First-principles data

[r²SCAN+rVV10] tetragonal La4BiTe3(100) surface (I4/mmm, no. 139): surface energy = 0.61 J/m²
[r2SCAN meta-GGA] YMnAl (Imma), (011) surface: surface energy = 1.42 J/m²
[r2SCAN meta-GGA] monoclinic Ca3RuO6(111) surface (P21/c, no. 14): surface energy = 0.93 J/m²
[DFT (PBEsol)] hexagonal Hf5Ge3(0001) surface (P63/mcm, no. 193): surface energy = 2.00 J/m²
[r2SCAN meta-GGA] tetragonal TaMn2Pt9(112) surface (P4/mmm, no. 123): surface energy = 2.06 J/m²
[r2SCAN meta-GGA] orthorhombic Hf6NiAl2(001) surface (Ama2, no. 40), no spin: surface energy = 2.05 J/m²
[r2SCAN meta-GGA] hexagonal Zr2Fe3Si(11-20) surface (P63/mmc, no. 194): surface energy = 2.35 J/m²
[r2SCAN meta-GGA] hexagonal Ca4Mg3H14(10-10) surface (P-62m, no. 189): surface energy = 0.66 J/m²